DFT results

At the r2SCAN meta-GGA level, calcium rhodium gallium germanide (CaRh2GaGe) (I4mm) shows a Ca 3d partial density of states at the Fermi level per eV per Ca atom of 0.33, a Rh 4d partial density of states at the Fermi level per eV per Rh atom of 0.35, a Ga 4s partial density of states at the Fermi level per eV per Ga atom of 0.072, a Ga 4p partial density of states at the Fermi level per eV per Ga atom of 0.29, a Ge 4s partial density of states at the Fermi level per eV per Ge atom of 0.050 and a Ge 4p partial density of states at the Fermi level per eV per Ge atom of 0.34.